DD-PBE0 on HSE06 geometries gives a Zr_Hf-Sr_Hf pair in monoclinic HfO₂ (charge -1, spin 1/2, about C1 symmetry, nucleus: Hf with 7 O at 1.97 to 2.28 Å, 2.1 Å from the atom with the most spin) a Voronoi spin population of the atom of -0.012 electrons.